Within GGA-PBEsol, orthorhombic TaFeP [No. 62] is found to have a density of states N(E) averaged over approximately EF ± 0.4 eV of 0.411 states/eV per atom.